DFT results

Formula & Symmetry & Case & Functional & Net spin on the atom (in its Voronoi cell) [electrons] \\
\hline
monoclinic HfO2 & P2_1/c & Vac_O-Nb_Hf pair, charge 0, spin 1/2, on the O site with 4 Hf at a mean 2.20 Å, about C1 symmetry, nucleus: Hf with 7 O at 2.04 to 2.24 Å, 3.56 Å from the atom with the most spin & PBEsol on HSE06 geometries & 0.004 \\